DFT results

SrMn(CO3)2 (R-3) was studied in r2SCAN+U, where its density-of-states mass of conduction electrons equals 1.5 m_0, its N_C (300 K) equals 4.4e+19 cm^-3, its energy separation to the next conduction band of the same spin equals 0.34 eV, its m_h equals 16 m_0, its m_h* (DOS) equals 19 m_0 and its hole effective density of states (Nv) at 300 K equals 2e+21 cm^-3.